Computed values

Formula	Symmetry	System	Method	Result
F<sub>2</sub>NbS	P4/mmm	-	PET-MAD-S 1.6 (machine-learned potential)	incompressibility 105 GPa
2H-WSSe	P63mc	-	PBE+D3(BJ)	lattice constant a 3.216 Å; lattice parameter c 12.44 Å; volumetric mass density 8.794 g/cm3; mean NN distance 2.452 Å; average distance between W and its 6 nearest neighbours 2.472 Å
CuNiRu<sub>4</sub>	P-3m1	superlattice period 1 + 1	LDA	D(E) averaged from about 0.4 eV below to about 0.4 eV above E<sub>F</sub> 1.163 states/eV per atom
ordered In<sub>0.5</sub>Ga<sub>0.5</sub>S	-	freestanding sheet, 180°-twisted bilayer with S in the hollow position	PBE+D3	theoretical min. direct gap 1.481 eV